Simulation summary

| formula | space group | system | method | result |
|---|---|---|---|---|
| EuGe2-type CaSi2 | P-3m1 | -2.25% biaxial strain in the (11-20) plane, other dimensions held | GGA-PBEsol | density of states within about 0.2 eV of the Fermi level 0.203 states/eV per atom; mean Fermi velocity 6.538 10⁵ m/s; mean in-plane stress, positive in tension -3.602 GPa |
| C2N3Nb4V | No. 187 | -2.25% uniaxial strain parallel to [11-20] | LDA | density of states within about 0.2 eV of the Fermi level 0.481 states/eV per atom |
| C4NbTiW2 | No. 25 | pressurized to 15 GPa | GGA-PBE | density of states within about 0.2 eV of the Fermi level 0.602 states/eV per atom |
| PdPt3Si4 | No. 6 | - | r2SCAN+rVV10 | density of states within about 0.2 eV of the Fermi level 0.217 states/eV per atom |
| AuLi2NbO4 | No. 187 | - | GGA-PBE | density of states within about 0.2 eV of the Fermi level 0.223 states/eV per atom |
| GaGe2SbTe5 | No. 156 | under biaxial strain of +0.5% in the (0001) plane | WC | density of states within about 0.2 eV of the Fermi level 0.283 states/eV per atom |
| RuCoSi2 | P4/mmm | - | GGA-PBEsol | density of states within about 0.2 eV of the Fermi level 0.461 states/eV per atom |
| Co2Ni2Pd | No. 166 | - | GGA-PBEsol | density of states within about 0.2 eV of the Fermi level 1.224 states/eV per atom; spin polarisation near the Fermi level -72.38 %; largest spin moment on one atom 1.815 μB |